{"compound": "BaCd2P2", "space_group": "P-3m1", "method": "r²SCAN, of the electrons alone, at long wavelengths", "optical anisotropy Δn": 0.144, "refractive index (RI)": 3.180}
{"compound": "Hg2Ge2O5", "space_group": "C2/m", "method": "HSE06, of the electrons alone, at long wavelengths", "optical anisotropy Δn": 0.354, "refractive index (RI)": 1.987}
{"compound": "RbAuBr3", "space_group": "C2/m", "method": "r²SCAN, of the electrons alone, at long wavelengths", "optical anisotropy Δn": 1.885, "refractive index (RI)": 3.143}
{"compound": "CsCaLuF6", "space_group": "F-43m", "method": "r²SCAN, of the electrons alone, at long wavelengths", "optical anisotropy Δn": 0.000, "refractive index (RI)": 1.449}
{"compound": "LiRaF3", "space_group": "Pm-3m", "method": "r²SCAN, of the electrons alone, at long wavelengths", "optical anisotropy Δn": 0.000, "refractive index (RI)": 1.601}
{"compound": "SbTeI", "space_group": "P3m1", "method": "r²SCAN, of the electrons alone, at long wavelengths", "optical anisotropy Δn": 0.970, "refractive index (RI)": 3.589}
{"compound": "LuOI", "space_group": "P4/nmm", "method": "r²SCAN, of the electrons alone, at long wavelengths", "optical anisotropy Δn": 0.195, "refractive index (RI)": 2.147}
{"compound": "LiAgSn2Te3", "space_group": "R3m", "method": "r²SCAN, of the electrons alone, at long wavelengths", "optical anisotropy Δn": 0.712, "refractive index (RI)": 4.610}